DFT results

Calculations on monoclinic W2InCuO8 (P2) (+1% uniaxial strain along [001]) with DFT (r2SCAN) yield a CBM effective mass of 2.04 mₑ. With DFT (PBEsol), we obtain for orthorhombic NiPt8Fe7 (Cmmm) a lattice constant a of 10.75 angstrom, a lattice parameter b of 14.79 angstrom, a unit cell dimension c of 2.683 angstrom, a ρ of 15.65 g/cm^3, a mean nearest-neighbour distance of 2.646 angstrom and a minimum first-shell distance around Pt of 2.643 angstrom.